Al substituting for Si at the (211) twin boundary in C11b WSi2, substituting for Si 3.4 Å from the boundary plane, one solute atom per 0.85 nm²
functional: DFT-r2SCAN
remark: not checked against measurements
segregation energy from substitutional solution in the WSi₂ bulk (negative when the solute is bound): 0.18 eV